Computed values

| formula | symmetry | system | functional | E_f [eV] |
|---|---|---|---|---|
| ScAlN2 | P4mm | neutral Al-on-Sc antisite (site 1 of 3), 48-atom cell, from the pure elements | PBEsol | 1.17 |